Compound, Space group, Case, Functional, Remark, Surface formation energy [J/m2]
InGaAlSb3, Cm, "(010) face, t_film = 13.3 Å", r²SCAN, doubtful: it includes the strain energy of another functional's geometry, 0.49
Fe2PtNi, Pmmm, "(110) face, t_film = 6.4 Å", SevenNet-l3i5 (machine-learned potential), -, 2.26
SiGeO4, P21, "(100) face, t_film = 13.0 Å", PBEsol, -, 1.40
CrTaO4, I41md, "(110) face, t_film = 7.0 Å", PET-OMat-S (machine-learned potential), -, 1.19
GaAlP2, Pmc21, "(010) face, t_film = 20.2 Å", PBE+D3, doubtful: it includes the strain energy of another functional's geometry, 0.84
In2O3, C2/m, "(100) face, t_film = 11.6 Å", CHGNet 0.3.0 (machine-learned potential), -, 0.56
scheelite-type CaMoO4, I41/a, "(001) face, t_film = 8.5 Å", PBEsol, -, 0.47
NiCuAl2, P4/mmm, "(110) surface, 10.2 Å film", PET-OMat-S (machine-learned potential), -, 1.26
TiTaSi4, C2/m, "(110) face, t_film = 6.8 Å", PBEsol, -, 2.02
HfTiC, Cmmm, "(100) face, t_film = 7.1 Å", MACE-MPA-0 (machine-learned potential), -, 1.98
RuNiGeSi, P21, "(001) face, t_film = 4.7 Å", PBE, doubtful: it includes the strain energy of another functional's geometry, 1.49
Zr4CoAu, I422, "(100) surface, 6.7 Å film", EAM (force field), -, 1.33
CsCl-type CsH, -, "(110) face, t_film = 5.4 Å", PET-MAD-S 1.6 (machine-learned potential), -, 0.18
HgZnSe2, R3m, "(11-20) surface, 8.5 Å film", PBE, -, 0.16
Ga4P2AsSb, Cm, "(010) face, t_film = 6.0 Å", PBEsol, -, 0.72
GaInO3, R-3, "(0001) face, t_film = 18.8 Å", LDA, doubtful: it includes the strain energy of another functional's geometry, 1.42
TiSiC2, P3m1, "(11-20) face, t_film = 4.9 Å", PBEsol, -, 2.23
Ir2Cu, I4/mcm, "(101) face, t_film = 7.1 Å", PBE, doubtful: it includes the strain energy of another functional's geometry, 0.99
Mn2CuSn, Ama2, "(100) face, t_film = 4.3 Å", LDA, doubtful: it includes the strain energy of another functional's geometry, 1.43
Ta5Nb, P2/m, "(100) face, t_film = 11.4 Å", PBE, doubtful: it includes the strain energy of another functional's geometry, 2.74
rock-salt ScN, Fm-3m, "(110) face, t_film = 4.7 Å", RPBE, doubtful: it includes the strain energy of another functional's geometry, 2.76
NaLaO2, I41/amd, "(001) face, t_film = 14.2 Å", LDA, doubtful: it includes the strain energy of another functional's geometry, 0.58
B3AlP2As2, Cm, "(010) face, t_film = 5.1 Å", PBE, doubtful: it includes the strain energy of another functional's geometry, 0.93
TiNbCN, P4/mmm, "(110) face, t_film = 8.7 Å", r²SCAN, doubtful: it includes the strain energy of another functional's geometry, 1.36
InGaMgO4, R3m, "(11-20) surface, 6.7 Å film", PBEsol, -, 1.21
hexagonal CdTe, -, "(10-10) face, t_film = 8.1 Å", PW91, doubtful: it includes the strain energy of another functional's geometry, 0.22
RuCuAl2, Cmme, "(110) surface, 8.7 Å film", PBE, -, 1.62
α-quartz GeO2, -, "(0001) face, t_film = 7.6 Å", PBE, doubtful: it includes the strain energy of another functional's geometry, 0.85
NbW2Mo, Imm2, "(010) face, t_film = 4.5 Å", rev-vdW-DF2, doubtful: it includes the strain energy of another functional's geometry, 3.13
ZrGeO4, I41/a, "(001) surface, 10.5 Å film", r²SCAN, doubtful: it includes the strain energy of another functional's geometry, 1.13
AlN, Fm-3m, "(110) surface, 5.7 Å film", SevenNet-l3i5 (machine-learned potential), -, 2.91
Ni2AuIn2, P3m1, "(11-20) face, t_film = 8.6 Å", PBEsol, -, 1.17